compound  space group  system  functional  association energy for Si_{Hf}× + Liᵢ• ⇌ (Si_{Hf}-Liᵢ)• (positive if bound) [eV]
monoclinic HfO2  P21/c  Si on Hf's site next to interstitial Li  r²SCAN  1.06